PBEsol's harmonic phonons, and in part a learned potential's expansion of a structure that it relaxed and DFT didn't gives LaYO2(O2) (space group Cm) a zero-point shift of the gap of -1153 meV, a shift of the gap at 300 K from the static crystal's of -1352 meV and a change of the gap with temperature near 300 K of -1.289 meV/K.